Calculated properties

Within GGA-PBEsol, BaLaBiCl<sub>8</sub> in C2 is found to have a unit-cell parameter a of 8.594 Å, a lattice parameter b of 12.60 Å, a lattice constant c of 5.367 Å, a ρ<sub>calc</sub> of 4.517 g/cm3, a nearest-neighbor distance averaged over all atoms of 2.859 Å and a β (conventional cell) of 103.4 °.
Within PET-OMat-S (machine-learned potential), Co<sub>5</sub>Pt<sub>2</sub>Cu in P3m1 is found to have a second-order elastic constant C<sub>44</sub> of 63.11 GPa, a Poisson's ratio (Voigt–Reuss–Hill average) of 0.303, a polycrystalline longitudinal sound velocity of 4.918 km s⁻¹, a S-wave velocity of the polycrystalline material of 2.614 km s⁻¹ and an elastic-constant Debye temperature T<sub>D</sub> of 374.8 K.